Computed values

With PBEsol on HSE06 geometries, we obtain for the zirconium-carbon pair (Zr$_{Al}$–C$_{N}$) in wurtzite aluminum nitride (charge -1, spin 1/2, about Cs symmetry, nucleus: N with 3 Al at 1.84 to 1.88 Å and 1 Zr at 2.09 Å, 2.09 Å from the atom with the most spin, mean of 2 alike) (remark: rough, as it's sensitive to the k-mesh) an isotropic ¹⁴N hyperfine coupling a of 4.65 MHz and an axial ¹⁴N hyperfine coupling b (A∥ = a + 2b) of 1.06 MHz. With PBEsol on HSE06 geometries, we obtain for interstitial Rh in wurtzite GaN [P63mc] (charge +2, spin 1/2, about Cs symmetry, nucleus: N with 4 Ga at 1.95 to 2.02 Å and 1 Rh at 2.41 Å, 2.41 Å from the atom with the most spin) an isotropic ¹⁴N hyperfine coupling a of 46.8 MHz, an axial ¹⁴N hyperfine coupling b (A∥ = a + 2b) of 6.76 MHz, a quadrupole coupling eQVzz/h of ¹⁴N of -0.69 MHz and a net spin on the atom (in its Voronoi cell) of 0.144 electrons.